DFT results

Formula  Symmetry  System  Method  A(¹³C) principal value (smallest in magnitude) [MHz]  ¹³C hyperfine principal value A2 (intermediate in magnitude) [MHz]  Largest-magnitude principal value of the ¹³C hyperfine tensor [MHz]  Part of the ¹³C hyperfine constant a_iso due to core-electron spin polarization [MHz]
4H-SiC  P63mc  Cr dopant on a Si site (Cr_Si), 4H polytype, charge -2, spin 2, on the quasi-cubic site of Si, about C3v symmetry, nucleus: C with 3 Si at 1.81 to 1.83 Å and 1 Cr at 2.07 Å, 2.07 Å from the atom with the most spin, mean of 3 alike  HSE06  -8.84  -10.2  -11.6  0.76
diamond (C)  -  Mg substitutional (Mg_C), charge -1, spin 1/2, about C3v symmetry, nucleus: C with 4 C at 1.52 to 1.54 Å, 3.68 Å from the atom with the most spin, mean of 3 alike  HSE06  5.72  5.90  10.5  -1.17